According to ωB97M-V/SMD//B3LYP-D4, the third transition state in the aqueous cleavage of the Si-O bond of Si(OH)3-OH by NH3 (3 further explicit waters, etchant at 1 mol/L, associative path; at this point: Si-O breaks and H transfer) has a Si-O Wiberg bond order (bond to the leaving group) of 0.36, an intrinsic atomic orbital charge on the central Si of 1.84 e and an intrinsic atomic orbital charge on the leaving O of -0.72 e.
At the ωB97M-V/SMD//B3LYP-D4 level, the first intermediate in the aqueous cleavage of the Si-O bond of Si(CH3)(OH)2-OSiH3 (a cluster model of a low-k organosilicate) by water (helped by H2SO4) (3 further explicit waters, etchant at 1 mol/L, its parts already together, associative path; at this point: adduct) shows a Si-O Wiberg bond order (bond to the leaving group) of 0.55, an intrinsic atomic orbital charge on the central Si of 1.77 e and an intrinsic atomic orbital charge on the leaving O of -0.99 e.
At the ωB97M-V/SMD//B3LYP-D4 level, the first intermediate in the aqueous cleavage of the Si-O bond of SiF3-OAs(OH)2 (a cluster model of arsenic-doped oxide) by HF2⁻ (3 further explicit waters, etchant at 1 mol/L, associative path; at this point: adduct) shows a Si-O Wiberg bond order (bond to the leaving group) of 0.73, an intrinsic atomic orbital charge on the central Si of 2.02 e and an intrinsic atomic orbital charge on the leaving O of -0.98 e.
At the ωB97M-V/SMD//B3LYP-D4 level, the first transition state in the aqueous cleavage of the Si-O bond of Si(OH)F2-OSiH3 (a cluster model of SiO2) by HF with acetic acid (3 further explicit waters, etchant at 1 mol/L, its parts already together, associative path; at this point: Si-F forms) shows a Si-O Wiberg bond order (bond to the leaving group) of 0.75, an intrinsic atomic orbital charge on the central Si of 2.02 e, an intrinsic atomic orbital charge on the leaving O of -1.02 e and a Si-F Wiberg bond order (forming bond) of 0.17.
According to ωB97M-V/SMD//B3LYP-D4, the first transition state (TS1) for NH₂O⁻ attack on Si(OH)₂F-OSiH₃ (a cluster representing SiO₂) leading to Si–O bond rupture in water (3 further explicit waters, etchant at 1 mol/L, associative path; at this point: Si-O forms) has a Si-O Wiberg bond order (bond to the leaving group) of 0.69, an intrinsic atomic orbital charge on the central Si of 1.93 e, an intrinsic atomic orbital charge on the leaving O of -1.02 e and a Si-O Wiberg bond order (forming bond) of 0.22.
According to ωB97M-V/SMD//B3LYP-D4, the second transition state in the aqueous cleavage of the Si-O bond of SiF2-O in the ring SiF2O(SiH2O)4 (a cluster model of SiO2) by HF2⁻ (3 further explicit waters, etchant at 1 mol/L, associative path; at this point: Si-F forms and H transfer) has a Si-O Wiberg bond order (bond to the leaving group) of 0.62, an intrinsic atomic orbital charge on the central Si of 1.96 e, an intrinsic atomic orbital charge on the leaving O of -1.02 e and a Si-F Wiberg bond order (forming bond) of 0.18.
According to ωB97M-V/SMD//B3LYP-D4, the first TS of Si-O cleavage (SiO₂ cluster model Si(OH)₂F-OSiH₃, etchant HF with H₃O⁺, aqueous) (3 further explicit waters, etchant at 1 mol/L, its parts already together, associative path; at this point: Si-F forms and H transfer) has a Si-O Wiberg bond order (bond to the leaving group) of 0.73, an intrinsic atomic orbital charge on the central Si of 1.98 e, an intrinsic atomic orbital charge on the leaving O of -1.02 e and a Si-F Wiberg bond order (forming bond) of 0.18.
At the ωB97M-V/SMD//B3LYP-D4 level, the second transition state of water attack on the SiO₂ model cluster Si(OSiH₃)(OH)F-OSiH₃ in aqueous solution (Si–O cleavage pathway) (3 further explicit waters, in pure water, associative path; at this point: 3 H transfers) shows a Si-O Wiberg bond order (bond to the leaving group) of 0.51, an intrinsic atomic orbital charge on the central Si of 1.90 e and an intrinsic atomic orbital charge on the leaving O of -1.00 e.